First-principles data

According to PET-OMat-S (machine-learned potential), TaRhNi [P6_3/mmc, No. 194] has an isotropic shear modulus μ (Hill approximation) of 67.70 GPa, a Hill-averaged Young's modulus of 185.7 GPa, an elastic constant C11 of 356.8 GPa, an elastic constant C12 of 249.9 GPa, an elastic constant C13 of 130.4 GPa and an elastic constant C33 of 432.3 GPa. According to DFT-r2SCAN, CsAlS2 [C2/c] has a softest optical mode frequency at q = 0 (negative if unstable) of 38.15 cm-1, a mean high-frequency relative permittivity of 3.254 and an isotropically averaged refractive index n(λ → ∞) of 1.804. According to vdW-DF2, HgZn3SeTe3 [R3m] (at 3 GPa) has a volume of 30.3 Å^3/atom. According to MACE-MPA-0 (machine-learned potential), KSeAsS [Cc, No. 9] has an isotropic shear modulus μ (Hill approximation) of 3.97 GPa, a Hill-averaged Young's modulus of 10.54 GPa, a νH of 0.327, a longitudinal acoustic velocity (polycrystalline average) of 2.364 km s⁻¹, a transverse elastic wave velocity in the polycrystal of 1.198 km s⁻¹ and a θD from elastic constants of 123.7 K. According to LC-ωPBE, ZnMoO4 [P2/c] (+3% uniaxial strain along [001], other dimensions held) has a calculated bandgap energy of 9.23 eV. Experiment gives unstrained ZnMoO4 (wolframite, P2/c) a band gap of 3.22 eV. At the PET-OMat-S (machine-learned potential) level, TiMo6 [R-3m, No. 166] shows a volume of 15.8 Å^3/atom. According to PBEsol+DMFT, TiAg3 [P6_3/mmc, No. 194] (-1% biaxial strain in the (0001) plane) has a largest paramagnetic-state d-shell local moment at long times of 0.874 Bohr magnetons, a largest instantaneous d-electron local moment of 1.852 Bohr magnetons and a quasi-particle mass in units of the bare band mass of 1.679. At the rVV10 level, MnSeF [P3m1, No. 156] shows a compression modulus of 37 GPa. According to vdW-DF2, MoIrGeSi [P4mm, No. 99] has an average DOS within approximately ±0.2 eV of the Fermi level of 0.586 states/eV per atom and an average Fermi velocity of 4.805 10⁵ m/s. At the DFT-r2SCAN level, Y3PdAg2 [P4/mmm, No. 123] shows a lattice parameter a of 3.565 Å, a lattice constant c of 10.86 Å, a density of 7.087 g/cm3, an average distance from each atom to its closest neighbor of 3.084 Å, a shortest Y–neighbor distance in the first coordination shell of 3.046 Å and a maximum distance from Y to its first-shell neighbors of 3.717 Å. According to PET-OMAD-S (machine-learned potential), Al4BiAsSb2 [R3m, No. 160] has a compression modulus of 51 GPa. According to DFT-r2SCAN, CrPbS2 [R-3m] has a formation energy of -0.82 eV per atom. According to DFT-HSE06, hexagonal zirconium monoxide (+0.8% uniaxial strain along [1-100]) has an average DOS within approximately ±0.2 eV of the Fermi level of 0.019 states/eV per atom, a strain-induced change in total energy of 0.811 meV/atom and a σ_uniaxial (tensile > 0) of 2.564 GPa. At the DFT-r2SCAN level, Ta3Pt4Cu [Pmmm, No. 47] shows a volume of 15.6 Å^3/atom. At the evGW@r²SCAN level, Mg4SeTe3 [I-42m, No. 121] (+1.6% biaxial strain in the (001) plane, other dimensions held) shows a calculated bandgap energy of 3.90 eV. At the r²SCAN+D3(BJ) level, CsAuH3 [I4/mmm, No. 139] shows an orientationally averaged effective hole mass (harmonic average) of 0.585 m₀. At the DFT-PBEsol level, MgCd2S3 [Immm, No. 71] shows a formation energy of -0.86 eV per atom. According to DFT-HSE06, LaAl2Sb [P4/mmm, No. 123] has a formation energy of -0.50 eV per atom. At the DFT-PBEsol level, ThCr2Si2-type GdIr2Si2 shows an average DOS within approximately ±0.4 eV of the Fermi level of 0.363 states/eV per atom and a maximum local spin moment of 7.019 Bohr magnetons. According to DFT-PBEsol, TiReSSe3 [P3m1, No. 156] (remark: doubtful: it includes the strain energy of another functional's geometry) has a formation energy of -0.64 eV per atom. At the DFT-r2SCAN level, ScHfW4 [F-43m, No. 216] shows a volume of 18.2 Å^3/atom. At the DFT-r2SCAN level, Ca2CdSO6 [R-3] shows a formation energy of -1.97 eV per atom. According to HSE06+D3(BJ), TiSnS2Te2 [P3m1] has an average DOS within approximately ±0.2 eV of the Fermi level of 0.167 states/eV per atom. According to DFT-PBEsol, KBrCl2 [R-3m, No. 166] has a static εr of 6.0.